{"compound": "Zr2Si", "space_group": "I4/mcm", "method": "LDA", "density of states within about 0.2 eV of the Fermi level [states/eV per atom]": 0.546}
{"compound": "Zr4CrMn3", "space_group": "P4/mmm", "system": "in the Mo4CrMn3 lattice", "method": "rMS-RPBEl", "density of states within about 0.2 eV of the Fermi level [states/eV per atom]": 1.077}
{"compound": "Ta5Os", "space_group": "P4/mmm", "method": "PBEsol", "density of states within about 0.2 eV of the Fermi level [states/eV per atom]": 0.684, "shear modulus (Hill average) [GPa]": 95.75, "Young's modulus (Hill average) [GPa]": 253.9, "elastic constant C11 [GPa]": 350.9, "elastic constant C12 [GPa]": 204.9, "elastic constant C13 [GPa]": 184.3}
{"compound": "Nb4Au", "space_group": "Fmmm", "system": "+2.4% uniaxial deformation along [001], cell otherwise fixed", "method": "PBEsol", "density of states within about 0.2 eV of the Fermi level [states/eV per atom]": 0.869, "energy relative to the unstrained cell [meV/atom]": 7.374, "uniaxial stress, positive in tension [GPa]": 6.441}
{"compound": "Co7Pd", "space_group": "P-6m2", "system": "biaxially strained by +1% in the (10-10) plane, cell otherwise fixed", "method": "TM", "density of states within about 0.2 eV of the Fermi level [states/eV per atom]": 0.857, "spin polarisation near the Fermi level [%]": -65.76, "largest spin moment on one atom [μB]": 1.744}
{"compound": "Nb5Ru", "space_group": "P4/mmm", "method": "LDA", "density of states within about 0.2 eV of the Fermi level [states/eV per atom]": 0.757}
{"compound": "PtAuAg2", "space_group": "R-3m", "system": "+2.4% uniaxial deformation along [0001], cell otherwise fixed", "method": "PBEsol", "density of states within about 0.2 eV of the Fermi level [states/eV per atom]": 0.344, "mean Fermi velocity [10⁵ m/s]": 9.519, "uniaxial stress, positive in tension [GPa]": 5.292}
{"compound": "TiNiSi3", "space_group": "Cmmm", "system": "in the ZrNiSi3 lattice", "method": "PBEsol", "density of states within about 0.2 eV of the Fermi level [states/eV per atom]": 0.312}
{"compound": "WNi7", "space_group": "Fm-3m", "method": "PBEsol+SOC", "density of states within about 0.2 eV of the Fermi level [states/eV per atom]": 1.139, "largest spin moment on one atom [μB]": 0.269, "largest orbital moment on one atom, in size [μB]": 0.033}
{"compound": "DyFe3B2", "space_group": "P6/mmm", "method": "PBEsol+SOC", "density of states within about 0.2 eV of the Fermi level [states/eV per atom]": 1.502, "largest spin moment on one atom [μB]": 4.606, "largest orbital moment on one atom, in size [μB]": 2.325}
{"compound": "SbS", "space_group": "F-43m", "method": "r2SCAN+D3(BJ)", "density of states within about 0.2 eV of the Fermi level [states/eV per atom]": 0.648, "mean Fermi velocity [10⁵ m/s]": 6.870, "energy relative to the P-3m1 structure [meV/atom]": 617.1}
{"compound": "Ti3Rh2NiGa2Al", "space_group": "Amm2", "method": "PBEsol", "density of states within about 0.2 eV of the Fermi level [states/eV per atom]": 0.456}
{"compound": "Fe3Ni5", "space_group": "Cmmm", "method": "PBEsol", "density of states within about 0.2 eV of the Fermi level [states/eV per atom]": 0.768, "spin polarisation near the Fermi level [%]": -56.88, "largest spin moment on one atom [μB]": 2.697}
{"compound": "CoNiMn2", "space_group": "P-6m2", "system": "in the CoNiPt2 lattice", "method": "r2SCAN", "remark": "doubtful: two programs disagree under PBEsol", "density of states within about 0.2 eV of the Fermi level [states/eV per atom]": 0.835, "spin polarisation near the Fermi level [%]": -60.95, "largest spin moment on one atom [μB]": 3.865}
{"compound": "Y4Au2InGa", "space_group": "R-3m", "method": "PBEsol", "density of states within about 0.2 eV of the Fermi level [states/eV per atom]": 0.809}
{"compound": "WCo4Ti5", "space_group": "P4/mmm", "method": "WC", "density of states within about 0.2 eV of the Fermi level [states/eV per atom]": 1.048}
{"compound": "Na2NiCuAs2", "space_group": "P-6m2", "method": "PBEsol+SOC", "density of states within about 0.2 eV of the Fermi level [states/eV per atom]": 0.593}
{"compound": "Ru4NiAl5", "space_group": "C2/m", "system": "+3% uniaxial strain along [010]", "method": "r2SCAN+rVV10", "density of states within about 0.2 eV of the Fermi level [states/eV per atom]": 0.441, "energy relative to the unstrained cell [meV/atom]": 11.22, "uniaxial stress, positive in tension [GPa]": 9.218}
{"compound": "La3RuGa", "space_group": "Fmmm", "method": "r2SCAN", "density of states within about 0.2 eV of the Fermi level [states/eV per atom]": 0.658}
{"compound": "TiAl3-type Pd3In", "space_group": "I4/mmm", "system": "+3% uniaxial strain along [100]", "method": "PBEsol", "density of states within about 0.2 eV of the Fermi level [states/eV per atom]": 0.398, "mean Fermi velocity [10⁵ m/s]": 6.443, "energy relative to the unstrained cell [meV/atom]": 4.225, "uniaxial stress, positive in tension [GPa]": 3.013}
{"compound": "Re5Si", "space_group": "Cmmm", "method": "HSE06", "density of states within about 0.2 eV of the Fermi level [states/eV per atom]": 0.693}
{"compound": "GdNb2Al4", "space_group": "I4/mmm", "method": "PBEsol+SOC", "density of states within about 0.2 eV of the Fermi level [states/eV per atom]": 0.670, "largest spin moment on one atom [μB]": 6.822, "largest orbital moment on one atom, in size [μB]": 0.029}
{"compound": "Ta4IrZn3", "space_group": "Pmmm", "system": "in the Hf4IrZn3 lattice", "method": "optB88-vdW", "density of states within about 0.2 eV of the Fermi level [states/eV per atom]": 1.013}
{"compound": "Sr2MnNbO6", "space_group": "Fm-3m", "method": "LAK", "density of states within about 0.2 eV of the Fermi level [states/eV per atom]": 0.166, "spin polarisation near the Fermi level [%]": 100, "largest spin moment on one atom [μB]": 3.720}
{"compound": "Mo8Cr", "space_group": "I4/mmm", "system": "(001)-plane biaxial strain: +1%", "method": "r2SCAN", "density of states within about 0.2 eV of the Fermi level [states/eV per atom]": 0.581, "energy relative to the unstrained cell [meV/atom]": 5.311, "mean in-plane stress, positive in tension [GPa]": 5.340}
{"compound": "Zr2TaS5Te", "space_group": "Cm", "system": "+0.5% biaxial strain in the (001) plane", "method": "r2SCAN+D3(BJ)", "density of states within about 0.2 eV of the Fermi level [states/eV per atom]": 0.384, "energy relative to the unstrained cell [meV/atom]": 0.510, "mean in-plane stress, positive in tension [GPa]": 0.718}
{"compound": "Ni8Al", "space_group": "I4/mmm", "method": "PBEsol", "density of states within about 0.2 eV of the Fermi level [states/eV per atom]": 1.346, "spin polarisation near the Fermi level [%]": -55.59, "largest spin moment on one atom [μB]": 0.396}
{"compound": "CuCo2Sn2", "space_group": "Pmma", "method": "LDA", "density of states within about 0.2 eV of the Fermi level [states/eV per atom]": 0.770, "spin polarisation near the Fermi level [%]": -6.92, "largest spin moment on one atom [μB]": 0.119}
{"compound": "Hf2TaW6", "space_group": "C2/m", "method": "vdW-DF-cx", "density of states within about 0.2 eV of the Fermi level [states/eV per atom]": 0.747}
{"compound": "HfTi5Ga2O2", "space_group": "Amm2", "method": "PBEsol", "density of states within about 0.2 eV of the Fermi level [states/eV per atom]": 0.615, "shear modulus (Hill average) [GPa]": 79.99, "Young's modulus (Hill average) [GPa]": 206.5, "Poisson's ratio (Hill average)": 0.291, "longitudinal speed of sound in a polycrystal [km/s]": 6.144, "transverse speed of sound in a polycrystal [km/s]": 3.337}
{"compound": "CaCuO2", "space_group": "Cmmm", "method": "vdW-DF-cx", "density of states within about 0.2 eV of the Fermi level [states/eV per atom]": 0.269}
{"compound": "CoGaAl2", "space_group": "Cmcm", "method": "r2SCAN", "density of states within about 0.2 eV of the Fermi level [states/eV per atom]": 0.364}